First-principles data

Formula; Symmetry; System; Method; Remark; Result
HfO2; Pca21; La on Hf's site next to Ta on Hf's site, in its lowest form at each charge; DD-r2SCAN; not checked against measurements; "relaxation volume in charge state -3 with the Fermi level at the valence band maximum 18.1 Å³; relaxation volume in charge state -3 with the Fermi level at the conduction band minimum 12.7 Å³"
4H-silicon carbide; P6_3mc; Ga-O pair (Ga(Si)–O(C)), lowest-energy configuration for each charge state; DD-r2SCAN; not checked against measurements; "relaxation volume in charge state -1 with the Fermi level at the valence band maximum 6.8 Å³; relaxation volume in charge state -1 with the Fermi level at the conduction band minimum 6.3 Å³; biaxial strain coefficient of the formation energy ((001) plane, tensile strain positive) in charge state -1, Fermi energy at the valence-band maximum -114 meV/%; dE_f/dε for uniaxial stress ∥ [100] (ε > 0 in tension, q = -1, E_F = E_VBM, min. over orientations) -145 meV/%; maximum strain derivative of the defect formation energy over orientations, uniaxial tension along [100], charge state -1, Fermi level at the VBM 56 meV/%"
diamond cubic silicon; Fd-3m; Ga-Pt pair (Ga(Si)–Pt(Si)), lowest-energy configuration for each charge state; r²SCAN; -; "V_rel (q = 0) 1.8 Å³; min. slope of formation energy vs. (001) biaxial tensile strain across orientational variants of the defect, charge 0 -54 meV/%; maximum dE_f/dε over defect orientations for biaxial tensile strain in the (001) plane, charge state 0 6 meV/%; minimum ∂E_form/∂ε over orientations, uniaxial tension along [110] with lateral relaxation, charge state 0 -75 meV/%; dE_f/dε for uniaxial stress ∥ [110] (ε > 0 in tension, q = 0, max. over orientations) 24 meV/%"
alpha-quartz silica; -; S-Sn pair (S(O)–Sn(Si)), lowest-energy configuration for each charge state; r²SCAN; not checked against measurements; "relaxation volume in charge state +1 with the Fermi level at the valence band maximum 23.0 Å³; relaxation volume in charge state +1 with the Fermi level at the conduction band minimum 37.9 Å³"
alpha-alumina; R-3c; Hf-N pair (Hf(Al)–N(O)), lowest-energy configuration for each charge state; DD-r2SCAN; not checked against measurements; "V_rel (q = 0) 12.3 Å³; slope of the defect formation energy versus biaxial strain in the (001) plane (tensile positive) for charge state 0 -371 meV/%; minimum ∂E_form/∂ε over orientations, uniaxial tension along [100] with lateral relaxation, charge state 0 -137 meV/%; dE_f/dε for uniaxial stress ∥ [100] (ε > 0 in tension, q = 0, max. over orientations) -121 meV/%"
α-gallium nitride; -; B-Sc pair (B(Ga)–Sc(Ga)), lowest-energy configuration for each charge state; DD-r2SCAN; not checked against measurements; "relaxation volume in charge state +1 with the Fermi level at the valence band maximum -0.2 Å³; relaxation volume in charge state +1 with the Fermi level at the conduction band minimum 5.8 Å³; biaxial strain coefficient of the formation energy ((001) plane, tensile strain positive) in charge state +1, Fermi energy at the valence-band maximum -83 meV/%; dE_f/dε for uniaxial stress ∥ [100] (ε > 0 in tension, q = +1, E_F = E_VBM, min. over orientations) -66 meV/%; maximum strain derivative of the defect formation energy over orientations, uniaxial tension along [100], charge state +1, Fermi level at the VBM 48 meV/%"